Calculated properties

Compound  Space group  System  Theory  Remark  Result
short-circuited Ru(0001)/Pca2_1-Hf0.5Zr0.5O2(111)/Ru(0001) heterostructure  -  6 cation planes thick, ordered alloy, hcp Ru strained to fit the film, abrupt single-domain model, polarization counted from cubic fluorite, with 1/2 O removed and 1/2 F added for each outermost cation at its top interface, polarized toward the top interface  HSE06 band edges on the r2SCAN+rVV10 line-up  this method missed its lab check  electron Schottky barrier height with polarization pointing away from the interface 2.21 eV; Φn (P pointing toward the interface) 2.31 eV; hole Schottky barrier height with polarization pointing away from the interface 3.51 eV; φBp at the interface where P points from the film into the electrode 3.41 eV
O vacancy decorated with 2 F atoms near the amorphous HfO2/amorphous InGaZn4O7 interface  -  in the amorphous InGaZn4O7, 2.7 Å away from interface 1  HISS  one site in one model; shallow levels aren't counted; includes a wider rearrangement of the stack  most stable charge state over the full EF range of the a-InGaZn4O7 bandgap 0.00 e
hydrogen-passivated Ge(100)-2×1 surface with one hydrogen atom on each dimer atom  -  etch step (*Ge)2(*GeH)GeH + HF(g) → (*Ge)(*GeH)GeHF + *GeH (HF breaking the Ge-Ge back bond), simulation cell of 1.28 nm²  RPBE//r2SCAN+rVV10  not checked against measurements  adsorption energy E_ads before reaction (negative = exothermic) 0.02 eV; E(product) − E(separated reactants) 0.66 eV
non-crystalline InGaZnO4 formed by cooling at 3 kelvin per picosecond  -  O atom (bonded to 2 In and 1 Zn at 2.00 to 2.20 Å), pristine structure from quench run 4  r2SCAN with semicore states  such values missed their lab check; a learned potential made the glass  ¹⁷O quadrupole coupling C_Q (eQV_zz/h) 5.96 MHz
In single atom on defective free-standing 1H-MoSe2 monolayer with one missing Mo atom  -  as adsorbed, periodic sheet model with 80 atoms  r2SCAN+rVV10  -  highest occupied molecular orbital (HOMO) energy with respect to the vacuum on the atom's side of the sheet -5.44 eV; lowest unoccupied eigenvalue aligned to the electrostatic vacuum potential on the atom's side -4.79 eV
dimerized Si(100) (2×1) fully covered by OH/H pairs, one per dimer, with the OH groups in line along one side of the row  -  Hf atom (in C9H24HfN3; bonded to 3 N, and to O of the surface) of the adsorbed product of the step O-H* + Hf(NEtMe)4 → O-Hf(NEtMe)3* + HNEtMe, coverage 0.85 × 10¹⁴ cm⁻²  r2SCAN ΔSCF on r2SCAN+rVV10 geometries  its lab check passed, but had no case like this; its calibration, in a metal, may not carry over; the product may have lower forms; less sure, as electrons probably drifted into a level that the hole pulls down; less sure for a transition metal in a compound  Hf 4f7/2 binding energy (referenced to the vacuum level of the adsorbate-free surface, calibrated to one measured line) 20.06 eV
HfCl4 adsorbed on α-cristobalite SiO2(101) with 4.9 Si-H per nm²  -  coverage 0.61 per nm², intact  rev-vdW-DF2//r2SCAN+rVV10  not checked against measurements  adsorption energy (negative if bound) -0.33 eV
monoclinic HfO2  No. 14  vacancy–In defect pair (VO–InHf), charge +2, spin 1/2, on the O site with 3 Hf at a mean 2.08 Å, about C1 symmetry, nucleus: Hf with 7 O at 2.04 to 2.27 Å, 2.27 Å from the atom with the most spin  PBEsol on HSE06 geometries  -  Voronoi spin population of the atom -0.009 electrons
HfCl4/Cu(110), clean surface  -  undissociated, 0.93 molecules/nm²  rev-vdW-DF2  -  shortest adsorbate–surface Hf–Cu distance 2.75 Å
a shorted capacitor of tetragonal (P4mm) PbTiO3 (001) between Pt(001) electrodes  -  17 cation planes thick, ending in TiO2, fcc Pt strained to fit the film, abrupt single-domain model, with Hf in place of all the outermost cations at its top interface  TASK on r2SCAN+rVV10 geometries  not checked against measurements; such voltages were far off in lab checks, mostly with the wrong sign  built-in potential Vbi (n-type Schottky barrier at the top electrode minus that at the bottom, at D = 0) 0.33 V
post-reaction complex for the gas-phase ligand metathesis AlF3 + TiCl4 → AlClF2 + TiCl3F  -  total electron spin 0  ωB97X-D3(BJ)  -  Ti–F distance (bond formed in the reaction) 1.98 Å; Ti-F Mayer bond order (bond formed by the reaction) 0.41
I(ads) on tetragonal MoSi2(112) with Si termination and 12.1 O(ads) per nm² already present  -  in-plane cell area 1.24 nm²  optB88-vdW//rev-vdW-DF2  the same calculation in rev-vdW-DF2 missed its lab check on clean surfaces; the surface itself rearranges; the layer has a lower arrangement that the search missed; may include a further rebuilding of the surface  adsorption energy E_ads (negative = bound) -2.32 eV; ΔΔE_ads vs. clean surface (positive = weaker binding) 0.41 eV
Al3Zr  No. 139  randomly placed interstitial O atoms, D0₂₃-type, 5.8 for every 100 host lattice sites  GGA-PBEsol  -  N(EF) 0.31 states/(eV atom)
pristine W(110)  -  tetrakis(dimethylamido)hafnium adsorbed on a full inhibitor layer of trichloro(propyl)silane (bound by Si(nPr)Cl3 → SiC3H7* + 3 Cl*; 1.3 per nm²), less one molecule per cell,, A = 1.48 nm² per cell  transition-state theory on optB88-vdW//r2SCAN+rVV10  not checked against measurements; the inhibitors move aside, over an unknown barrier; with estimated vibrations  Arrhenius activation energy of molecular desorption at 250 °C 3.43 eV; log10[k_des,mol (s⁻¹)] at 150 °C -17.2; log10[k_des,mol (s⁻¹)] at 250 °C -9.4; log10[k_des,mol (s⁻¹)] at 350 °C -4.1
an O vacancy in amorphous In2O3  -  180-atom sample no. 4  HSE06 (relaxed in HSE06)  a learned potential made the glass; not checked against measurements; the RPA puts such levels lower in energy; corrected for the glass's own relaxation  CTL (+2/0) depth from the CBM, most stable site at each charge -0.70 eV
ionizing electron–molecule collision e + B(AsH3) → AsH3 + B⁺ + 2e in the gas phase  -  -  PBE0-D3(BJ)//ωB97X-D3(BJ)  not checked against measurements  thermochemical onset at 0 K 9.11 eV